{"compound": "matlockite (ClFPb)", "space_group": "P4/nmm, tetragonal", "method": "r2SCAN", "remark": "without LO-TO splitting", "highest-frequency Γ mode without LO–TO splitting [cm⁻¹]": 295}
{"compound": "orthorhombic MoO₄Ta", "space_group": "Cmmm, orthorhombic", "method": "revPBE", "remark": "doubtful: the cell isn't fully relaxed", "volume per atom [A^3/atom]": 11.8}
{"compound": "cubic Rb₂Se", "space_group": "Fm-3m, cubic", "system": "in the Rb₂S lattice", "method": "PBEsol", "lowest zone-center optical phonon frequency (negative if imaginary) [cm⁻¹]": 89.89, "average ε∞": 3.477, "polarization-averaged long-wavelength refractive index": 1.865, "birefringence n∥ − n⊥ relative to the optic axis": 0.000}
{"compound": "tetragonal Hg₂SSe", "space_group": "P-4m2, tetragonal", "system": "in the Cd₂SSe lattice", "method": "SevenNet-0 (machine-learned potential)", "arithmetic mean of the Voigt and Reuss shear moduli [GPa]": 7.03, "aggregate Young's modulus Y (VRH) [GPa]": 20.18, "elastic stiffness c11 [GPa]": 68.85, "elastic stiffness c12 [GPa]": 37.41, "elastic stiffness c13 [GPa]": 47.99, "elastic stiffness c33 [GPa]": 59.70}
{"compound": "cubic Br₆Cs₂Pt", "space_group": "Fm-3m, cubic", "method": "PET-OMat-S (machine-learned potential)", "volume per atom [A^3/atom]": 37.5}
{"compound": "rhombohedral SSeSn₂", "space_group": "R-3m, rhombohedral", "system": "in the Ge₂SSe lattice", "method": "PBE", "mean nearest-neighbor separation [angstrom]": 2.753, "mean Sn-site bond distance (CN = 6) [angstrom]": 2.775}
{"compound": "orthorhombic Fe₂Ga₁₀HfSr", "space_group": "Pmmm, orthorhombic", "method": "MACE-MPA-0 (machine-learned potential)", "formation energy per atom [eV atom⁻¹]": -0.26}
{"compound": "rhombohedral NaO₂Ru", "space_group": "R-3m, rhombohedral", "method": "r2SCAN", "highest spin moment of any atom [μB]": 0.871}